Simulation summary

Task: estimate the G0W0 from r2SCAN result for AlCu3Te4 (Pmn2_1, No. 31) (start: r²SCAN).
Answer: hot-hole lifetime at 2 eV (G0W0) 1.9 fs, hole IMFP at 2 eV (G0W0) 0.2 nm and electron IMFP at 5 eV (G0W0) 0.8 nm

Q: What does G0W0 from r2SCAN give for Ag3Cd3In (Ama2) (start: r²SCAN)?
A: The hot-hole lifetime at 2 eV (G0W0) is 13.7 fs, the hole IMFP at 2 eV (G0W0) is 14.7 nm and the electron IMFP at 5 eV (G0W0) is 4.5 nm.

Task: estimate the G0W0 from r2SCAN result for AlB2-type B2Hf (P6/mmm, No. 191) (remark: a lower bound).
Answer: hot-hole lifetime at 2 eV (G0W0) 32.9 fs and hole IMFP at 2 eV (G0W0) 25.9 nm

Task: estimate the G0W0 from r2SCAN result for CuS (R-3m, No. 166) (start: r²SCAN).
Answer: hot-hole lifetime at 2 eV (G0W0) 2.1 fs, hole IMFP at 2 eV (G0W0) 0.3 nm and electron IMFP at 5 eV (G0W0) 2.0 nm